[GGA-PBEsol] La3SbTe2 (No. 71): Debye temperature from elastic constants = 217.4 K
[GGA-PBEsol] VMoPt4 (No. 47): Debye temperature from elastic constants = 388.9 K
[GGA-PBEsol] ZrNiCuAl (No. 216): Debye temperature from elastic constants = 375.2 K
[HSE] NiPtSb2 (No. 164): Debye temperature from elastic constants = 258.5 K